Calculated properties

Q: What does r²SCAN give for LiTiO(PO4) (Pnma)?
A: The bulk modulus K is 111 GPa.

Task: estimate the r2SCANh result for rhombohedral TiVO3 (R-3).
Answer: formation energy -3.11 eV atom⁻¹

Q: What does r²SCAN give for rhombohedral AgZn2Al (R-3m)?
A: The net magnetic moment μ is 0.00 μ_B/atom.

Q: What does r²SCAN give for IrO2 (P42/mnm)?
A: The G-modulus is 109 GPa and the Young's modulus E is 291 GPa.